hydroxylated rutile SnO₂(110) (OH_t 4.7 nm⁻², OH_br 4.7 nm⁻²), C atom (in C2H5Ga; bonded to 2 H, C and Ga) of the adsorbed product of the step O-H* + O-GaEt2* → (O)2GaEt* + C2H6 (earlier: GaEt3 binds at O-H and loses Et as C2H6), coverage 0.78 × 10¹⁴ cm⁻² by HSE06 ΔSCF on r2SCAN+rVV10 geometries (remark: not checked against measurements; the product may have lower forms) -> CLS of C 1s relative to C bonded to 2 H, C and Ga in triethylgallium vapour -0.38 eV
bare, unpassivated (001) surface of the monoclinic polymorph of HfO₂, C atom (bonded to 2 H, C and Al; one of 2 alike) of intact adsorbed AlEt3, coverage 0.95 × 10¹⁴ cm⁻² by PBEsol ΔSCF on r2SCAN+rVV10 geometries (remark: not checked against measurements; the surface is metastable, as it has a lower form; at best metastable, as a reacted form is lower) -> core-level shift (CLS) of C 1s relative to carbon bonded to 2 H, one C and one Al in the free AlEt3 molecule -0.65 eV
adsorbate-free Ru (0001) facet, C atom (bonded to 3 H and C; one of 3 alike) of intact adsorbed tBuOH, coverage 0.99 × 10¹⁴ cm⁻² by RPBE ΔSCF on r2SCAN+rVV10 geometries (remark: not checked against measurements) -> core-level C 1s binding-energy shift (relative to C bonded to 3 H and C in gaseous tBuOH, after adding the adsorbate-free surface's work function) -0.96 eV
hydroxylated m-ZrO₂(-111) slab with 4.5 bridge-bonded OH per nm² of surface, C atom (in C4H12N2Zr; bonded to 3 H and N; one of 4 alike) of the adsorbed product of the step O-H* + O-Zr(NMe2)3* → (O)2Zr(NMe2)2* + HNMe2 (earlier: Zr(NMe2)4 binds at O-H and loses NMe2 as HNMe2), coverage 0.75 × 10¹⁴ cm⁻² by PBEsol ΔSCF on r2SCAN+rVV10 geometries (remark: not checked against measurements; the product may have lower forms) -> ΔEB C 1s relative to Zr(NMe2)4 in the gas phase, C with 3 H and N neighbours, averaged over 8 atoms -0.78 eV
a-Ta₂O₅ (4.7 OH/nm²), C atom (in C6H16HfN2; bonded to 3 H and N; one of 2 alike) of the adsorbed product of the step O-H* + O-Hf(NEtMe)3* → (O)2Hf(NEtMe)2* + HNEtMe (earlier: Hf(NEtMe)4 binds at O-H and loses NEtMe as HNEtMe), coverage 0.79 × 10¹⁴ cm⁻² by HSE06 ΔSCF on r2SCAN+rVV10 geometries (remark: not checked against measurements; one small patch, and a learned potential made the glass; the surface is metastable, as it has a lower form; the product may have lower forms) -> carbon 1s core-electron binding-energy shift relative to C bonded to 3 H and N in gaseous Hf(NEtMe)4, averaged over 4 such atoms -0.42 eV
bare Si₀.₅Ge₀.₅(100) in the p(2×2) buckled-dimer reconstruction, C atom (bonded to 3 H and Al; one of 2 alike) of intact adsorbed AlMe2Cl, coverage 0.82 × 10¹⁴ cm⁻² by r2SCAN ΔSCF on r2SCAN+rVV10 geometries (remark: not checked against measurements; one random arrangement of the alloy; at best metastable, as a reacted form is lower) -> ΔBE(C 1s) vs. C bonded to 3 H and Al in AlMe2Cl(g) -1.60 eV, initial-state part of the C 1s binding-energy shift relative to C bonded to 3 H and Al in gas-phase AlMe2Cl -0.09 eV, ΔEFS for C 1s relative to C bonded to 3 H and Al in gaseous AlMe2Cl -1.51 eV
clean a-InGaZnO₄ slab, C atom (in a molecule with no bond to the surface; bonded to 3 H and Si; C-Si 1.90 Å) of intact adsorbed SiMe4, coverage 0.86 × 10¹⁴ cm⁻² by PBEsol ΔSCF on r2SCAN+rVV10 geometries (remark: not checked against measurements; one small patch, and a learned potential made the glass) -> core-level C 1s binding-energy shift (relative to C bonded to 3 H and Si in gaseous SiMe4) 0.39 eV
adsorbate-free Ir (111) facet, C atom (in C2H4; bonded to 2 H and C, and to Ir of the surface; one of 2 alike) of the adsorbed product of the step Et* → CH2=CH2* + H* (earlier: Et is adsorbed alone), coverage 0.98 × 10¹⁴ cm⁻² by RPBE ΔSCF on r2SCAN+rVV10 geometries (remark: not checked against measurements; the product may have lower forms) -> C 1s CLS (reference: C bonded to 3 H and C in C₂H₆ gas, adsorbate-free surface WF added) -2.29 eV
α-cristobalite SiO₂(101) surface with 4.9 single silanol groups per nm², C atom (bonded to 3 H and C; one of 2 alike) of intact adsorbed GaMe2(OiPr), coverage 0.61 × 10¹⁴ cm⁻² by r2SCAN ΔSCF on r2SCAN+rVV10 geometries (remark: not checked against measurements) -> core-level C 1s binding-energy shift (relative to C bonded to 3 H and C in gaseous GaMe2(OiPr), a mean over 2 such atoms) -0.10 eV, initial-state part of the C 1s shift (relative to C bonded to 3 H and C in gaseous GaMe2(OiPr), a mean over 2 such atoms) 0.53 eV, final-state (screening) part of the C 1s shift (relative to C bonded to 3 H and C in gaseous GaMe2(OiPr), a mean over 2 such atoms) -0.63 eV
adsorbate-free Pt (111) facet, C atom (in C5MoO5; bonded to O and Mo, and to Pt of the surface; one of 3 alike) of reacted Mo(CO)6 (split into C5MoO5 (on Pt) and CO (on Pt)), coverage 0.94 × 10¹⁴ cm⁻² by RPBE ΔSCF on r2SCAN+rVV10 geometries (remark: not checked against measurements; other products may be lower) -> C 1s core-level shift (work function of the adsorbate-free surface added) with respect to C bound to O and Mo in gaseous molybdenum hexacarbonyl -2.32 eV
Si(100)-(2×1) with the dangling bond of every dimer atom saturated by one Cl, C atom (in CH3; bonded to 3 H, and to Si of the surface) of reacted AlMeCl2 (split into AlCl3 (with Cl from the slab, with no bond to the surface) and CH3 (on Si)), coverage 0.85 × 10¹⁴ cm⁻² by r2SCAN ΔSCF on r2SCAN+rVV10 geometries (remark: not checked against measurements; other products may be lower) -> core-level C 1s binding-energy shift (relative to C bonded to 3 H and Al in gaseous AlMeCl2) -0.73 eV, initial-state part of the C 1s shift (relative to C bonded to 3 H and Al in gaseous AlMeCl2) 1.39 eV, final-state (screening) part of the C 1s shift (relative to C bonded to 3 H and Al in gaseous AlMeCl2) -2.12 eV
clean GaN(10-10) surface, C atom (in C8H13Pt; bonded to 3 H and Pt; one of 2 alike) of reacted Pt(MeCp)Me3 (split into C8H13Pt (on Ga and N) and CH3 (on Ga)), coverage 1.01 × 10¹⁴ cm⁻² by PBEsol ΔSCF on r2SCAN+rVV10 geometries (remark: not checked against measurements; other products may be lower) -> core-level C 1s binding-energy shift (relative to C bonded to 3 H and Pt in gaseous Pt(MeCp)Me3) -0.42 eV
clean NiSi(010) (Pnma setting, b the shortest axis), C atom (bonded to 3 H and C; one of 4 alike) of intact adsorbed SiH3(NiPr2), coverage 0.89 × 10¹⁴ cm⁻² by r2SCAN ΔSCF on r2SCAN+rVV10 geometries (remark: not checked against measurements; the thin slab distorts; the surface is metastable, as it has a lower form) -> C 1s CLS (reference: C bonded to 3 H and C in SiH₃(NiPr₂) gas, adsorbate-free surface WF added) -0.91 eV
bare Mo(110), C atom (bonded to H, 2 C and Ru; one of 4 alike) of intact adsorbed (2,4-dimethylpentadienyl)(ethylcyclopentadienyl)ruthenium, coverage 0.89 per nm² by r2SCAN ΔSCF on r2SCAN+rVV10 geometries (remark: not checked against measurements; partly dissociated, with a bond stretched by over 18%; a charge-transfer final state, so the main line may lie higher) -> core-level C 1s binding-energy shift (relative to C bonded to H, 2 C and Ru in gaseous Ru(EtCp)(dmpd), a mean over 4 such atoms, after adding the adsorbate-free surface's work function) -0.55 eV, final-state (screening) part of the C 1s shift (relative to C bonded to H, 2 C and Ru in gaseous Ru(EtCp)(dmpd), a mean over 4 such atoms, after adding the adsorbate-free surface's work function) -2.05 eV
bare Ta(110), C atom (in C8H10O2Ru; bonded to 3 C and Ru; one of 2 alike) of the adsorbed product of the step Ru(dmbd)(CO)3 → Ru(dmbd)(CO)2* + CO* (dmbd = 2,3-dimethylbutadiene), coverage 0.81 per nm² by RPBE ΔSCF on r2SCAN+rVV10 geometries (remark: not checked against measurements; the product may have lower forms) -> core-level C 1s binding-energy shift (relative to C bonded to 3 C and Ru in gaseous Ru(dmbd)(CO)3, after adding the adsorbate-free surface's work function) -1.75 eV
bare (0001) β-Si₃N₄, C atom (bonded to H and 2 C; C-C 1.38 to 1.42 Å) of intact adsorbed HfCp(NMe2)3, coverage 0.67 × 10¹⁴ cm⁻² by HSE06 ΔSCF on r2SCAN+rVV10 geometries (remark: not checked against measurements; the surface is metastable, as it has a lower form; partly dissociated, with a bond stretched by over 18%; at best metastable, as a reacted form is lower; less sure, as electrons probably drifted into a level that the hole pulls down) -> C 1s ΔBE relative to C bound to H, 2 C and Hf in gaseous CpHf[N(CH3)2]3 0.52 eV